[DFT (r2SCAN)] RuCu2Al3 (space group P4/mmm), (101) surface, 14.2 Å film: average nearest-neighbor distance ⟨dNN⟩ = 2.513 Å, distance between the top and bottom atomic planes of the slab = 13.01 Å, shortest interatomic distance = 2.446 Å